Simulation summary

Crystal & Symmetry & System & Theory & Result & observed \\
\hline
ordered Mg$_{0.5}$Zn$_{0.5}$S & I4$_1$/amd, no. 141 & on the lattice of MgCdS2 & PBEsol & theoretical direct band gap 1.357 eV & - \\
Bi$_2$MgO$_6$ & P4$_2$/mnm, no. 136 & -0.5% biaxial strain in the (001) plane & HSE06 & theoretical direct band gap 1.229 eV; energy relative to the unstrained structure 0.471 meV per atom; average in-plane stress (σ$_{xx}$ + σ$_{yy}$)/2 (tensile > 0) -1.184 GPa & unstrained Bi2MgO6 (P42/mnm): optical gap 1.61 eV (diffuse reflectance) \\
Al4SnSiS2 & I-4 & - & HSE06 & theoretical direct band gap 1.846 eV & - \\
full-Heusler AlFe$_2$Ta & Fm-3m, no. 225 & +1.6% biaxial strain in the (110) plane & HSE12s & theoretical direct band gap 1.611 eV & - \\
ordered SrS$_{0.5}$Se$_{0.5}$ & R3m, no. 160 & - & HSE06 & theoretical direct band gap 3.763 eV & - \\
BiCs$_2$F$_5$O & I4mm, no. 107 & - & DD-RSH-CAM & theoretical direct band gap 7.408 eV & - \\
zincblende gallium mononitride & - & - & revPBE0 & theoretical direct band gap 3.727 eV & band gap 3.3 eV (zincblende, 0 K, direct) \\
ordered Sn$_{0.6}$Ge$_{0.4}$S$_2$ & P-3m1, no. 164 & - & LDA & theoretical direct band gap 1.016 eV & - \\